Computed values

BiSbGe$_2$O$_7$ in C2; HSE06 (remark: doubtful: the cell and its end members may not have kept one structure); energy of mixing from Bi2Ge2O7 and Sb2Ge2O7 in the C2/m structure: -4.090 meV/atom